SrAsH (R3m, #160), (0001) biaxial strain, ε = -1.5%
functional: PET-OMat-S+D3(BJ) (machine-learned potential)
atomic volume: 21.2 Å³/atom

Hg5S3Se2 (Cm, #8)
functional: r²SCAN
atomic volume: 27.5 Å³/atom

Ga5N3P2 (R3m, #160), (0001) biaxial strain, ε = +3%
functional: r²SCAN
atomic volume: 15.4 Å³/atom

Ag5SbSe4 (C2/m, #12)
functional: GGA-PBEsol
atomic volume: 21.3 Å³/atom